First-principles data

| compound | symmetry | system | functional | remark | result |
|---|---|---|---|---|---|
| Mg3CdZn2S6 | C2 | - | DFT (PBEsol) | - | longitudinal wave velocity of the polycrystalline aggregate 5.385 km s⁻¹; S-wave velocity of the polycrystalline material 2.592 km s⁻¹; θ_D from elastic constants 310.9 K |
| Mg2GeHfO6 | R3 | Bi substituting for Hf, 1 in 4 | optB86b-vdW | doubtful: it includes the strain energy of another functional's geometry | energy of substitution 8.1 eV |
| ordered Al0.5Ga0.5Te | - | 2D sheet | DFT (PBEsol) | - | ionization energy 5.0 eV |
| monoclinic ZrSi3O8 | #10 | - | DFT (PBE) | - | average volume per atom 9 Å³/atom |
| trigonal Ti2HfCN2 | #156 | neutral Ti monovacancy (next to 6 N), biaxially strained by +2.4% in the (0001) plane, cell of 24 atoms | DFT (PBE) | - | DOS within ~0.4 eV of E_F 0.227 states/eV per atom |
| SiGe | Pmna | (100) surface, 4.0 Å film, hydrogen-capped | DFT (PBE) | - | z_max − z_min of the non-H nuclei in the slab 1.959 angstrom; smallest separation between two non-hydrogen atoms 2.356 angstrom |
| Sn4S7Se | R3m | P substituting for S (site 2 of 3), 1 in 14 | TPSS | doubtful: it includes the strain energy of another functional's geometry | energy of substitution 2.1 eV |
| tetragonal zirconium(IV) oxide | - | Y-on-Zr substitution, 1-in-8 replacement | DFT (PBEsol) | - | lattice constant a 3.623 angstrom; unit-cell edge length c 5.167 angstrom; ⟨d⟩ from the doped site to its 4 NNs 2.272 angstrom; lattice volume change on a per-atom basis 1.975 % |